bare W(110) surface, MoCl5 adsorbed on a full inhibitor layer of diethyl sulfide (bound by Et2S → C2H5S* + C2H5*; 2.7 per nm²), less one molecule per cell,, surface cell area 1.48 nm², p = 10 Pa / transition-state theory on r²SCAN+rVV10 (remark: not checked against measurements; the inhibitors move aside, over an unknown barrier; with estimated vibrations) / log₁₀ of the equilibrium fractional surface coverage of the undissociated molecule at 400 °C, reactions excluded 0.0
bare Ru(0001) surface, MoCl5 adsorbed on a full inhibitor layer of trimethoxy(propyl)silane (bound by Si(nPr)(OMe)3 → SiC6H15O3* + ½ H2; 1.9 per nm²), less one molecule per cell,, surface cell area 1.57 nm², p = 10 Pa / transition-state theory on r²SCAN+rVV10 (remark: not checked against measurements; with estimated vibrations) / log₁₀ of the equilibrium fractional surface coverage of the undissociated molecule at 400 °C, reactions excluded 0.0
amorphous SiO2 with 4.1 OH/nm², HfI4 adsorbed on a full inhibitor layer of butylphosphonic acid (bound by BuPO3H2 + OH* → PC4H10O3* + H2O; 3.4 per nm²), less one molecule per cell,, surface cell area 1.45 nm², p = 10 Pa / transition-state theory on HSE06-D3(BJ)//r²SCAN+rVV10 (remark: not checked against measurements; one patch of a glass that a learned potential made; the slab has a lower form; with estimated vibrations) / log₁₀ of the equilibrium fractional surface coverage of the undissociated molecule at 250 °C, reactions excluded 0.0
H-terminated Si(100)-(2×1), one H per surface dimer atom, Mo(CO)6 adsorbed, surface cell area 1.18 nm², p = 10 Pa / transition-state theory on HSE06-D3(BJ)//r²SCAN+rVV10 (remark: not checked against measurements) / log₁₀ of the equilibrium fractional surface coverage of the undissociated molecule at 250 °C, reactions excluded -8.3
a-Si3N4 with an areal density of 4.3 per nm² for NH2 and 4.3 per nm² for NH, tetrakis(dimethylamido)titanium adsorbed on a full inhibitor layer of acetylacetone (enol) (bound by Hacac + NH2* → C5H7O2* + NH3; 3.4 per nm²), less one molecule per cell,, surface cell area 1.16 nm², p = 10 Pa / transition-state theory on r²SCAN+rVV10 (remark: not checked against measurements; one patch of a glass that a learned potential made; the slab has a lower form; with estimated vibrations) / log₁₀ of the equilibrium fractional surface coverage of the undissociated molecule at 250 °C, reactions excluded -10.7
bare Mo(110) surface, MoCl5 adsorbed on a full inhibitor layer of trichloro(propyl)silane (bound by Si(nPr)Cl3 → SiC3H7* + 3 Cl*; 2.0 per nm²), surface cell area 1.54 nm², p = 10 Pa / transition-state theory on r²SCAN+rVV10 (remark: not checked against measurements; the inhibitors move aside, over an unknown barrier; with estimated vibrations) / log₁₀ of the equilibrium fractional surface coverage of the undissociated molecule at 400 °C, reactions excluded 0.0
clean TiN (100) facet, MoCl5 adsorbed on a full inhibitor layer of pivalic acid (bound by tBuCOOH → C5H9O2* + ½ H2; 3.9 per nm²), surface cell area 1.78 nm², p = 10 Pa / transition-state theory on optB88-vdW//r²SCAN+rVV10 (remark: not checked against measurements; each molecule is taken to wait as the bound ion; the adsorbed precursor is ionized, so this holds only at about one per cell; the reference layer relaxed to a lower form; with estimated vibrations) / log₁₀ of the equilibrium fractional surface coverage of the undissociated molecule at 400 °C, reactions excluded -2.9
native oxide of tungsten, modeled as amorphous WO3 with 4.1 OH per nm², tetrakis(dimethylamido)hafnium adsorbed on a full inhibitor layer of (dimethylamino)trimethylsilane (bound by SiMe3(NMe2) + H* → SiC3H9* + C2H7N; 2.7 per nm²), less one molecule per cell,, surface cell area 1.46 nm², p = 10 Pa / transition-state theory on optB88-vdW//r²SCAN+rVV10 (remark: not checked against measurements; one patch of a glass that a learned potential made; with estimated vibrations) / log₁₀ of the equilibrium fractional surface coverage of the undissociated molecule at 250 °C, reactions excluded -6.1